DFT results

Calculations on the P-for-Ge substitution at plane 2, site 2 (4-fold coordinated by Ge) in a-Ti0.50Ge0.50-on-Ge contact sample 1 with HSE06 (unrelaxed) yield a segregation energy from the bulk of -0.405 eV and a shift of the electron barrier of -0.411 eV.